Calculations on BaGa<sub>4</sub>B<sub>5</sub> in P4/mmm with r2SCAN, from the optical spectrum yield an intraband plasma frequency of 4.58 eV.
Calculations on Y<sub>2</sub>Mo<sub>3</sub>Sn<sub>4</sub> in P2<sub>1</sub>/c (wavelength: 190, thickness: 10) with r2SCAN, from the optical spectrum yield an intraband plasma frequency of 1.52 eV.